{"compound": "trigonal Pd₃Bi₅Te", "space_group": "P3m1", "method": "anisotropic Eliashberg theory in PBEsol, with spin-orbit coupling", "Tc within anisotropic Migdal-Eliashberg theory (SOC included) [K]": 0.3}
{"compound": "rhombohedral Y₂InTe₄", "space_group": "R3̄m", "method": "anisotropic Eliashberg theory in PBEsol, with spin-orbit coupling", "Tc within anisotropic Migdal-Eliashberg theory (SOC included) [K]": 4.8}